First-principles data

r2SCAN gives interstitial hydrogen in Mg3Ga12As14 [P3m1] a binding energy of a single interstitial H atom of -0.78 eV, a volume change on inserting one H atom of -2.9 Å³ and a change in total magnetization of the cell upon insertion of one H atom of 0.00 μB.
r2SCAN predicts that interstitial hydrogen in Cu15Si4 [I-43d] has a binding energy of a single interstitial H atom of -0.59 eV, a volume change on inserting one H atom of 4.3 Å³ and a change in total magnetization of the cell upon insertion of one H atom of 0.00 μB.
r2SCAN gives interstitial hydrogen in Ta2Co5Ni [Amm2] a binding energy of a single interstitial H atom of 0.09 eV, a volume change on inserting one H atom of 1.6 Å³, a change in total magnetization of the cell upon insertion of one H atom of -0.66 μB and a total moment difference M_tot(host) − M_tot(host + one H atom) of 0.66 μB.
r2SCAN+U predicts that interstitial hydrogen in Mg7FeO8 [Fm-3m] has a binding energy of a single interstitial H atom of -3.03 eV, a volume change on inserting one H atom of 5.4 Å³ and a change in total magnetization of the cell upon insertion of one H atom of 1 μB.
r2SCAN predicts that interstitial hydrogen in LiAlSnSiN4 [I-4] (remark: may include the filling of a band) has a binding energy of a single interstitial H atom of -2.02 eV.
r2SCAN predicts that interstitial hydrogen in Ti5N6 [C2/m] has a binding energy of a single interstitial H atom of -0.12 eV, a volume change on inserting one H atom of 1.9 Å³ and a change in total magnetization of the cell upon insertion of one H atom of 0.00 μB.
r2SCAN gives interstitial hydrogen in Co5Si [P63/mmc] a binding energy of a single interstitial H atom of -0.09 eV, a volume change on inserting one H atom of 1.8 Å³, a change in total magnetization of the cell upon insertion of one H atom of -0.40 μB and a total moment difference M_tot(host) − M_tot(host + one H atom) of 0.40 μB.
r2SCAN predicts that interstitial H in Re9Al8Si10 [Pmm2] has a binding energy of a single interstitial H atom of -1.63 eV, a volume change on inserting one H atom of 3.6 Å³ and a change in total magnetization of the cell upon insertion of one H atom of 0.00 μB.
r2SCAN predicts that interstitial hydrogen in MgB2C2 [Cmce] has a binding energy of a single interstitial H atom of -1.44 eV, a volume change on inserting one H atom of 0.8 Å³ and a change in total magnetization of the cell upon insertion of one H atom of 0.81 μB.
r2SCAN gives interstitial hydrogen in Re2Al2GeSi [P4mm] (remark: in a cell of 24 atoms, may include the filling of a band) a binding energy of a single interstitial H atom of -1.40 eV.
r2SCAN predicts that interstitial hydrogen in Hf5Zr6N15 [C2/m] has a binding energy of a single interstitial H atom of 2.02 eV, a volume change on inserting one H atom of 1.8 Å³ and a change in total magnetization of the cell upon insertion of one H atom of 0.00 μB.
r2SCAN+rVV10 predicts that interstitial hydrogen in RuPdAs6 [Pn-3] has a binding energy of a single interstitial H atom of -0.68 eV, a volume change on inserting one H atom of 4.8 Å³ and a change in total magnetization of the cell upon insertion of one H atom of 0.00 μB.
r2SCAN gives interstitial hydrogen in ErAu3 [Pmmn] (remark: 4f moments left out) a binding energy of a single interstitial H atom of -0.51 eV, a volume change on inserting one H atom of 4.5 Å³ and a change in total magnetization of the cell upon insertion of one H atom of 0.00 μB.
r2SCAN gives interstitial hydrogen in ScMg2 [P4/nmm] a binding energy of a single interstitial H atom of 1.07 eV, a volume change on inserting one H atom of 1.8 Å³ and a change in total magnetization of the cell upon insertion of one H atom of -0.79 μB.
r2SCAN predicts that interstitial hydrogen in Y3NiPd [R3] has a binding energy of a single interstitial H atom of 1.08 eV, a volume change on inserting one H atom of 0.7 Å³ and a change in total magnetization of the cell upon insertion of one H atom of 1.15 μB.
r2SCAN predicts that interstitial hydrogen in B2 NiGa [Pm-3m] (remark: in a cell of 8 atoms) has a binding energy of a single interstitial H atom of -1.10 eV and a volume change on inserting one H atom of 4.1 Å³.
r2SCAN gives interstitial H in Mo3MnSi8 [C2/m] a binding energy of a single interstitial H atom of -1.35 eV, a volume change on inserting one H atom of 5.1 Å³ and a change in total magnetization of the cell upon insertion of one H atom of 0.20 μB.
r2SCAN predicts that interstitial hydrogen in CoRuGa2 [Fm-3m] has a binding energy of a single interstitial H atom of -0.85 eV, a volume change on inserting one H atom of 3.0 Å³ and a change in total magnetization of the cell upon insertion of one H atom of 0.04 μB.
r2SCAN gives interstitial hydrogen in Nd6U12Pt23 [P-3] (remark: 4f moments left out) a binding energy of a single interstitial H atom of 0.28 eV, a volume change on inserting one H atom of -2.9 Å³ and a change in total magnetization of the cell upon insertion of one H atom of -0.07 μB.
r2SCAN predicts that interstitial hydrogen in PtCu2Be8Zn [P-4m2] has a binding energy of a single interstitial H atom of -1.23 eV, a volume change on inserting one H atom of 4.4 Å³ and a change in total magnetization of the cell upon insertion of one H atom of 0.00 μB.
r2SCAN+rVV10 predicts that interstitial hydrogen in In4SbTe3 [I4/mmm] has a binding energy of a single interstitial H atom of -0.73 eV, a volume change on inserting one H atom of 10.3 Å³ and a change in total magnetization of the cell upon insertion of one H atom of 0.00 μB.
r2SCAN predicts that interstitial H in HfTa4C5 [I4/m] has a binding energy of a single interstitial H atom of -1.95 eV, a volume change on inserting one H atom of 3.5 Å³ and a change in total magnetization of the cell upon insertion of one H atom of 0.00 μB.
r2SCAN predicts that interstitial hydrogen in TiIrGa5 [P4/mmm] has a binding energy of a single interstitial H atom of -0.42 eV, a volume change on inserting one H atom of 11.8 Å³ and a change in total magnetization of the cell upon insertion of one H atom of 0.00 μB.
r2SCAN gives interstitial hydrogen in ordered Hf0.75Zr0.25N [Pm-3m] a binding energy of a single interstitial H atom of -1.44 eV, a volume change on inserting one H atom of 3.2 Å³ and a change in total magnetization of the cell upon insertion of one H atom of 0.00 μB.
r2SCAN predicts that interstitial hydrogen in Sc4Ti9C11 [C2/m] has a binding energy of a single interstitial H atom of 1.34 eV, a volume change on inserting one H atom of -1.3 Å³ and a change in total magnetization of the cell upon insertion of one H atom of -1.1 μB.
r2SCAN gives interstitial H in LaCuAl3 [I4mm] a binding energy of a single interstitial H atom of -0.11 eV, a volume change on inserting one H atom of 1.8 Å³ and a change in total magnetization of the cell upon insertion of one H atom of 0.00 μB.
r2SCAN gives interstitial H in rock-salt ErSb [Fm-3m] (remark: 4f moments left out) a binding energy of a single interstitial H atom of -1.06 eV, a volume change on inserting one H atom of -1.2 Å³ and a change in total magnetization of the cell upon insertion of one H atom of 0.00 μB.
r2SCAN gives interstitial hydrogen in Ir3ZnGa2 [P-3m1] a binding energy of a single interstitial H atom of -0.99 eV, a volume change on inserting one H atom of 4.2 Å³ and a change in total magnetization of the cell upon insertion of one H atom of 0.00 μB.
r2SCAN gives interstitial H in TaMo7Ge8Si8 [P4mm] a binding energy of a single interstitial H atom of -0.56 eV, a volume change on inserting one H atom of 2.7 Å³ and a change in total magnetization of the cell upon insertion of one H atom of 0.00 μB.
r2SCAN gives interstitial H in Y2Mg7 [R3m] (remark: in a cell of 18 atoms) a binding energy of a single interstitial H atom of 1.14 eV and a volume change on inserting one H atom of 1.0 Å³.
r2SCAN gives interstitial hydrogen in Sc3Co [Pnma] a binding energy of a single interstitial H atom of 0.97 eV, a volume change on inserting one H atom of -0.2 Å³ and a change in total magnetization of the cell upon insertion of one H atom of 0.00 μB.
r2SCAN predicts that interstitial hydrogen in CuMg2O3 [C2/m] (remark: may include the filling of a band) has a binding energy of a single interstitial H atom of -0.64 eV.